Relaxed structures from a DFT study of interstitial Ni at the P core of the 90° Shockley partial in GaP (F-43m)

They can include metastable forms and reference structures, such as a clean host or a free molecule. Learned potentials proposed many of the starting structures, and made any amorphous part.

The defect in the dipole's cell (Ga288NiP288), relaxed in r2SCAN:
577
Lattice="18.8726 -18.9398 0.0166 21.1277 18.9398 -0.0294 0 0 15.4207" pbc="T T T"
Ga 21.853 -15.38 0.014
P 21.751 -13.019 0.008
Ga 17.326 -12.204 0.01
P 10.561 -9.844 0.02
P 17.285 -9.842 0.007
Ga 19.515 -9.064 0.005
P 19.544 -6.701 0.004
Ga 28.35 -6.001 0.013
Ga 8.262 -5.874 0.019
Ga 21.771 -5.915 0
P 21.889 -3.55 -0.004
P 28.38 -3.648 0
P 34.784 -3.584 0.031
P 8.173 -3.515 0.016
Ga 3.652 -2.756 0.017
Ga 17.496 -2.751 -0.001
P 17.835 -0.403 -0.001
Ga 1.051 0.399 0.017
P 20.345 2.763 -0.004
P 13.819 2.887 -0.008
Ga 16.01 3.61 -0.001
Ga 22.588 3.56 -0.006
P 22.691 5.921 0
P 16.077 5.953 0.005
Ga 18.28 6.729 -0.001
Ga 24.932 6.698 0.007
Ga 31.675 6.708 -0.019
P 11.669 9.048 -0.013
P 18.294 9.084 0.005
P 24.96 9.065 0.002
Ga 13.875 9.817 0.025
Ga 20.504 9.872 -0.003
Ga 27.196 9.858 0.014
P 20.459 12.233 -0.006
P 27.165 12.229 -0.002
Ga 16.022 12.992 0.011
Ga 22.675 13.02 -0.008
P 22.56 15.381 -0.017
Ga 18.094 16.166 -0.01
P 3.296 -0.402 0.07
Ga 7.593 0.39 0.051
Ga 29.51 3.403 0.13
P 29.459 5.818 0.052
P 13.84 12.166 0.064
Ga 30.585 -2.956 0.163
Ga 13.39 0.589 0.231
P 31.068 -0.68 0.573
Ga 11.166 0.584 1.293
P 33.05 -0.46 1.579
P 11.771 -3.425 1.789
P 10.559 2.83 1.825
Ga 33.077 3.623 1.845
P 16.331 -16.159 1.924
Ga 18.553 -15.365 1.942
P 18.434 -13.008 1.938
P 25.045 -12.986 1.913
Ga 13.962 -12.212 1.943
Ga 20.653 -12.225 1.936
P 20.612 -9.866 1.932
P 27.219 -9.867 1.913
P 13.924 -9.838 1.936
Ga 16.17 -9.051 1.939
Ga 22.825 -9.078 1.93
Ga 29.44 -9.145 1.927
P 29.424 -6.811 1.932
P 16.199 -6.683 1.941
P 22.845 -6.722 1.928
P 9.449 -6.628 1.941
Ga 25.059 -5.958 1.924
Ga 18.446 -5.907 1.934
Ga 11.709 -5.81 1.875
P 25.136 -3.601 1.919
P 18.57 -3.543 1.937
Ga 27.344 -2.865 1.93
Ga 14.123 -2.693 1.903
Ga 20.816 -2.746 1.923
P 27.623 -0.515 1.871
P 21.145 -0.393 1.904
Ga 23.41 0.403 1.854
Ga 37.756 0.424 1.883
P 4.077 2.761 1.923
P 17.049 2.763 1.926
P 23.714 2.755 1.909
Ga 26.002 3.507 1.919
Ga 6.247 3.607 1.89
Ga 19.262 3.56 1.926
Ga 12.722 3.67 1.897
P 19.364 5.923 1.926
P 26.069 5.885 1.925
P 32.819 5.932 1.923
P 12.768 5.997 1.923
Ga 8.373 6.735 1.873
Ga 14.982 6.72 1.932
Ga 21.584 6.717 1.926
P 14.984 9.064 1.947
P 21.614 9.081 1.926
P 28.341 9.053 1.94
Ga 17.182 9.859 1.931
Ga 23.841 9.872 1.927
P 17.137 12.217 1.931
P 23.809 12.238 1.922
Ga 19.338 13.01 1.922
Ga 26.039 13.043 1.926
P 19.22 15.371 1.909
Ga 21.418 16.17 1.907
P 21.103 18.533 1.906
Ga 9.438 -9.022 1.954
Ga 31.616 -6.041 2.031
P 4.821 -3.531 1.951
Ga 33.665 -2.784 1.953
Ga 7.054 -2.684 1.982
P 14.639 -0.38 1.976
Ga 4.448 0.405 1.981
Ga 16.835 0.399 1.95
Ga 28.328 6.657 1.966
P 31.545 -3.7 2.144
P 6.733 -0.329 2.101
P 30.618 2.476 2.115
Ga 29.786 0.266 2.322
Ni 32.744 1.453 2.592
P 11.318 -0.348 3.521
Ga 26.116 -9.122 3.846
P 12.813 -6.626 3.836
P 28.31 -3.784 3.849
Ga 24.106 -2.774 3.845
Ga 10.755 -2.64 3.769
P 24.375 -0.416 3.825
P 36.663 -0.402 3.789
Ga 1.071 0.405 3.844
Ga 26.58 0.371 3.757
P 13.749 2.765 3.812
P 20.356 2.764 3.848
P 7.287 2.886 3.838
Ga 15.956 3.547 3.847
Ga 22.6 3.556 3.839
Ga 36.341 3.555 3.831
Ga 9.485 3.654 3.769
P 22.702 5.924 3.847
P 9.472 5.993 3.794
Ga 11.677 6.743 3.848
Ga 24.945 6.709 3.847
P 24.98 9.085 3.849
P 20.451 12.221 3.848
P 27.22 12.286 3.848
Ga 22.666 13.011 3.846
P 22.546 15.371 3.836
Ga 18.113 16.167 3.834
P 19.655 -16.173 3.868
Ga 21.863 -15.379 3.87
P 15.081 -13.017 3.871
P 21.75 -13.022 3.863
Ga 17.316 -12.221 3.867
Ga 23.955 -12.234 3.855
P 10.56 -9.857 3.877
P 17.282 -9.858 3.863
P 23.908 -9.882 3.856
Ga 19.513 -9.074 3.86
Ga 12.796 -9.016 3.859
P 26.11 -6.783 3.852
P 19.545 -6.711 3.858
Ga 28.329 -6.102 3.86
Ga 15.081 -5.867 3.867
Ga 21.768 -5.919 3.854
Ga 8.335 -5.768 3.874
P 21.882 -3.558 3.85
P 34.807 -3.571 3.858
P 15.178 -3.498 3.874
P 8.355 -3.356 3.876
Ga 3.63 -2.766 3.867
Ga 17.469 -2.735 3.863
P 3.297 -0.407 3.865
P 17.829 -0.388 3.911
Ga 13.53 0.388 3.885
Ga 20.083 0.406 3.862
Ga 34.459 0.447 3.888
P 27.102 2.695 3.867
P 34.061 2.807 3.912
P 29.445 5.814 3.908
P 16.049 5.908 3.857
Ga 18.259 6.701 3.852
Ga 31.671 6.69 3.884
P 11.667 9.078 3.854
P 18.282 9.062 3.853
Ga 13.885 9.811 3.88
Ga 20.493 9.859 3.852
Ga 27.221 9.895 3.858
P 13.861 12.15 3.915
Ga 16.032 12.996 3.854
Ga 29.461 3.401 3.963
Ga 30.424 -2.932 4.091
Ga 7.729 0.579 4.1
P 29.867 -0.63 4.632
Ga 9.949 0.575 5.164
P 27.796 -0.622 5.512
P 33.442 -0.468 5.743
Ga 37.765 0.412 5.738
P 10.528 2.82 5.68
Ga 12.73 3.574 5.747
Ga 8.377 6.728 5.737
P 16.325 -16.169 5.8
Ga 18.548 -15.374 5.8
P 18.43 -13.014 5.797
P 25.044 -12.984 5.796
Ga 13.955 -12.202 5.798
Ga 20.65 -12.229 5.793
P 20.609 -9.869 5.79
P 27.222 -9.867 5.774
P 13.929 -9.832 5.782
Ga 16.172 -9.053 5.788
Ga 22.822 -9.081 5.781
Ga 29.437 -9.125 5.8
Ga 9.437 -9.023 5.804
P 29.429 -6.788 5.807
P 16.206 -6.689 5.782
P 22.841 -6.725 5.783
P 9.447 -6.63 5.8
Ga 25.057 -5.97 5.78
Ga 18.45 -5.91 5.784
Ga 11.705 -5.812 5.782
P 4.798 -3.557 5.787
P 18.576 -3.551 5.78
P 25.122 -3.617 5.78
P 11.758 -3.423 5.779
Ga 27.329 -2.926 5.759
Ga 20.819 -2.752 5.779
Ga 33.733 -2.832 5.803
Ga 7.016 -2.698 5.785
Ga 14.081 -2.673 5.823
P 21.145 -0.399 5.786
Ga 4.292 0.396 5.824
Ga 16.683 0.407 5.831
Ga 23.371 0.416 5.765
P 4.071 2.765 5.785
P 17.029 2.76 5.78
P 23.691 2.766 5.775
Ga 25.962 3.543 5.764
Ga 6.25 3.608 5.788
Ga 19.256 3.55 5.773
Ga 32.906 3.59 5.845
P 12.757 5.93 5.761
P 19.36 5.916 5.778
P 26.052 5.909 5.782
P 32.841 5.945 5.808
Ga 14.966 6.696 5.785
Ga 21.584 6.707 5.774
Ga 28.309 6.678 5.809
P 14.979 9.046 5.802
P 21.611 9.072 5.777
P 28.335 9.067 5.789
Ga 17.181 9.843 5.778
Ga 23.839 9.859 5.776
P 17.142 12.2 5.773
P 23.801 12.224 5.772
Ga 19.34 13.008 5.776
Ga 26.028 13.024 5.77
P 19.225 15.373 5.765
Ga 21.424 16.175 5.765
P 21.137 18.542 5.75
Ga 31.633 -6.045 5.86
P 31.601 -3.703 5.935
P 6.48 -0.384 5.857
P 14.388 -0.322 5.941
P 30.697 2.698 5.94
Ga 31.292 0.404 6.201
P 9.794 -0.373 7.373
Ga 10.399 -2.665 7.618
P 24.535 -0.409 7.625
Ga 26.838 0.382 7.569
Ga 34.533 0.376 7.619
Ga 9.501 3.623 7.623
P 19.654 -16.175 7.728
Ga 21.858 -15.378 7.726
P 15.079 -13.005 7.726
P 21.756 -13.015 7.72
Ga 17.313 -12.216 7.725
Ga 23.952 -12.192 7.711
P 17.279 -9.851 7.72
P 10.555 -9.84 7.739
P 23.923 -9.842 7.71
Ga 19.51 -9.068 7.717
Ga 26.14 -9.078 7.701
Ga 12.802 -9.041 7.714
P 12.84 -6.665 7.69
P 19.543 -6.704 7.716
P 26.156 -6.723 7.709
Ga 28.373 -5.972 7.727
Ga 8.261 -5.872 7.728
Ga 15.099 -5.894 7.712
Ga 21.77 -5.915 7.711
P 28.433 -3.604 7.719
P 34.829 -3.647 7.714
P 8.171 -3.514 7.725
P 15.224 -3.535 7.706
P 21.889 -3.55 7.709
Ga 3.653 -2.759 7.729
Ga 17.493 -2.751 7.71
Ga 24.118 -2.757 7.699
P 17.832 -0.402 7.711
P 36.74 -0.417 7.677
Ga 1.064 0.4 7.741
Ga 20.06 0.409 7.695
P 27.114 2.729 7.675
P 34.086 2.725 7.725
P 7.34 2.773 7.694
P 20.342 2.765 7.705
P 13.82 2.886 7.701
Ga 16.011 3.609 7.709
Ga 22.584 3.563 7.701
Ga 36.313 3.573 7.704
P 22.688 5.924 7.708
P 29.434 5.863 7.746
P 9.467 5.964 7.659
P 16.079 5.952 7.713
Ga 11.678 6.706 7.687
Ga 18.282 6.728 7.707
Ga 24.93 6.7 7.712
Ga 31.67 6.714 7.728
P 11.671 9.044 7.697
P 18.294 9.083 7.71
P 24.958 9.067 7.71
Ga 13.878 9.808 7.733
Ga 20.505 9.869 7.707
Ga 27.195 9.858 7.718
P 20.46 12.23 7.704
P 27.164 12.229 7.705
Ga 16.045 12.945 7.708
Ga 22.677 13.018 7.702
P 22.562 15.379 7.695
Ga 18.119 16.153 7.699
P 3.304 -0.403 7.785
Ga 7.591 0.389 7.761
Ga 29.416 3.472 7.802
P 13.85 12.155 7.772
Ga 30.652 -2.898 7.919
Ga 13.39 0.588 7.941
P 31.253 -0.604 8.441
Ga 11.166 0.583 9.002
P 33.306 -0.6 9.373
P 11.77 -3.423 9.499
P 10.559 2.828 9.535
P 16.334 -16.166 9.644
P 18.435 -13.009 9.648
P 25.047 -12.985 9.623
Ga 20.654 -12.223 9.645
P 13.911 -9.859 9.645
P 20.615 -9.863 9.641
P 27.22 -9.867 9.623
Ga 29.44 -9.15 9.635
Ga 16.157 -9.063 9.649
Ga 22.829 -9.071 9.64
P 29.428 -6.816 9.64
P 22.854 -6.713 9.637
Ga 18.441 -5.91 9.644
Ga 25.07 -5.943 9.633
Ga 11.708 -5.807 9.585
P 25.158 -3.58 9.626
P 18.566 -3.546 9.647
Ga 27.371 -2.83 9.636
Ga 14.122 -2.692 9.614
Ga 20.812 -2.746 9.632
P 27.687 -0.467 9.559
P 21.142 -0.392 9.615
Ga 23.405 0.406 9.563
Ga 37.756 0.413 9.619
P 4.083 2.761 9.633
P 17.05 2.764 9.637
P 23.702 2.758 9.621
Ga 32.839 3.444 9.64
Ga 25.982 3.519 9.63
Ga 6.251 3.607 9.6
Ga 19.264 3.563 9.638
Ga 12.722 3.668 9.607
P 32.795 5.849 9.634
P 19.364 5.926 9.638
P 26.059 5.894 9.637
P 12.769 5.994 9.633
Ga 8.374 6.734 9.582
Ga 14.984 6.714 9.641
Ga 21.585 6.717 9.639
P 21.613 9.081 9.639
Ga 17.187 9.847 9.644
Ga 23.841 9.87 9.639
P 17.145 12.201 9.647
P 23.808 12.236 9.635
Ga 19.342 13.003 9.635
Ga 26.04 13.039 9.638
P 19.227 15.363 9.627
Ga 21.422 16.168 9.622
P 21.106 18.53 9.625
Ga 18.552 -15.367 9.652
Ga 13.916 -12.244 9.652
Ga 9.436 -9.012 9.667
P 16.194 -6.691 9.651
P 9.447 -6.62 9.652
Ga 31.624 -6.067 9.741
P 4.821 -3.534 9.664
Ga 33.741 -2.921 9.65
Ga 7.054 -2.685 9.693
P 14.638 -0.379 9.687
Ga 4.45 0.404 9.697
Ga 16.834 0.401 9.662
Ga 28.311 6.676 9.676
P 14.987 9.055 9.655
P 28.336 9.067 9.651
P 6.735 -0.33 9.813
P 30.492 2.651 9.775
P 31.58 -3.729 9.863
Ga 29.839 0.36 10.052
P 11.318 -0.348 11.232
Ga 26.595 0.376 11.449
Ga 34.287 0.393 11.431
P 12.813 -6.625 11.545
P 28.317 -3.784 11.547
Ga 24.107 -2.77 11.547
Ga 10.755 -2.639 11.48
P 24.387 -0.411 11.525
P 36.585 -0.409 11.48
P 34.062 2.745 11.533
P 13.75 2.766 11.524
P 7.288 2.884 11.549
Ga 36.311 3.561 11.529
Ga 9.485 3.651 11.48
P 9.471 5.99 11.504
Ga 18.111 16.173 11.544
P 19.666 -16.176 11.571
Ga 21.869 -15.379 11.577
P 15.075 -13.016 11.572
P 21.752 -13.022 11.572
Ga 17.311 -12.223 11.573
Ga 23.955 -12.233 11.565
P 10.558 -9.854 11.584
P 17.281 -9.86 11.571
P 23.909 -9.881 11.564
Ga 19.511 -9.074 11.568
Ga 26.117 -9.121 11.555
Ga 12.793 -9.015 11.564
P 26.111 -6.781 11.56
P 19.545 -6.711 11.566
Ga 28.33 -6.104 11.565
Ga 15.08 -5.867 11.576
Ga 21.769 -5.917 11.562
Ga 8.334 -5.765 11.587
P 21.884 -3.556 11.556
P 34.825 -3.614 11.598
P 15.177 -3.498 11.584
P 8.355 -3.355 11.588
Ga 3.629 -2.768 11.581
Ga 17.468 -2.734 11.573
P 3.295 -0.409 11.58
P 17.829 -0.387 11.622
Ga 1.067 0.4 11.563
Ga 13.53 0.388 11.597
Ga 20.083 0.408 11.573
P 27.083 2.707 11.582
P 20.358 2.765 11.562
Ga 15.957 3.547 11.559
Ga 22.602 3.557 11.558
P 16.05 5.908 11.569
P 22.702 5.924 11.562
P 29.432 5.859 11.628
Ga 11.676 6.737 11.558
Ga 18.259 6.702 11.567
Ga 24.945 6.708 11.566
Ga 31.678 6.692 11.564
P 11.666 9.071 11.563
P 18.281 9.063 11.573
P 24.979 9.084 11.564
Ga 13.886 9.794 11.589
Ga 20.493 9.858 11.567
Ga 27.221 9.893 11.576
P 13.867 12.128 11.624
P 20.45 12.22 11.565
P 27.219 12.284 11.563
Ga 16.041 12.967 11.579
Ga 22.665 13.01 11.56
P 22.544 15.37 11.553
Ga 29.405 3.471 11.691
Ga 30.434 -2.941 11.785
Ga 7.731 0.577 11.812
P 29.853 -0.632 12.289
Ga 9.95 0.575 12.875
P 27.797 -0.625 13.207
P 33.394 -0.452 13.392
Ga 37.706 0.4 13.43
P 10.527 2.82 13.391
Ga 8.376 6.724 13.447
P 16.337 -16.171 13.473
Ga 18.555 -15.376 13.492
P 18.43 -13.015 13.501
P 25.043 -12.987 13.505
Ga 13.957 -12.199 13.497
Ga 20.649 -12.23 13.5
P 20.608 -9.869 13.498
P 27.219 -9.872 13.483
P 13.93 -9.83 13.488
Ga 16.173 -9.051 13.495
Ga 22.821 -9.082 13.49
Ga 29.434 -9.132 13.507
Ga 9.438 -9.022 13.511
P 29.422 -6.797 13.513
P 16.207 -6.688 13.49
P 22.839 -6.726 13.491
P 9.447 -6.629 13.51
Ga 25.054 -5.972 13.487
Ga 18.451 -5.91 13.492
Ga 11.705 -5.812 13.491
P 4.798 -3.558 13.5
P 25.116 -3.618 13.481
P 18.578 -3.55 13.488
P 11.758 -3.422 13.49
Ga 27.324 -2.932 13.454
Ga 20.822 -2.751 13.486
Ga 33.708 -2.816 13.506
Ga 7.016 -2.698 13.497
Ga 14.081 -2.673 13.533
P 21.152 -0.399 13.493
Ga 4.293 0.395 13.534
Ga 16.683 0.407 13.543
Ga 23.38 0.415 13.472
P 4.07 2.764 13.495
P 17.029 2.76 13.492
P 23.7 2.765 13.494
Ga 19.256 3.55 13.486
Ga 25.975 3.538 13.499
Ga 6.25 3.606 13.498
Ga 12.729 3.574 13.459
Ga 32.933 3.566 13.479
P 12.757 5.93 13.473
P 19.36 5.916 13.492
P 26.057 5.906 13.503
P 32.85 5.928 13.484
Ga 14.966 6.695 13.499
Ga 21.584 6.707 13.489
Ga 28.313 6.675 13.546
P 14.978 9.045 13.518
P 21.611 9.072 13.491
P 28.337 9.065 13.512
Ga 17.178 9.847 13.501
Ga 23.838 9.858 13.491
P 17.137 12.207 13.51
P 23.801 12.223 13.485
Ga 19.334 13.015 13.49
Ga 26.028 13.023 13.483
P 19.214 15.38 13.482
Ga 21.415 16.177 13.478
P 21.101 18.541 13.456
Ga 31.628 -6.063 13.558
P 31.591 -3.729 13.627
P 6.48 -0.384 13.569
P 30.709 2.699 13.615
P 14.389 -0.322 13.652
Ga 31.235 0.392 13.858
P 9.795 -0.373 15.084
Ga 10.4 -2.665 15.329
P 24.537 -0.414 15.334
Ga 26.843 0.372 15.288
Ga 34.462 0.385 15.303
P 34.163 2.767 15.344
Ga 9.5 3.624 15.334
P 19.647 -16.176 15.432
P 15.095 -12.987 15.426
Ga 23.948 -12.198 15.421
P 23.915 -9.851 15.42
Ga 26.13 -9.092 15.41
Ga 12.806 -9.04 15.419
P 12.842 -6.665 15.399
P 26.137 -6.743 15.418
Ga 15.102 -5.893 15.421
P 15.226 -3.535 15.416
Ga 24.119 -2.762 15.407
P 36.685 -0.407 15.39
Ga 20.065 0.407 15.403
P 27.162 2.713 15.401
P 7.339 2.773 15.405
Ga 36.372 3.596 15.37
P 9.467 5.965 15.369
Ga 11.678 6.709 15.398
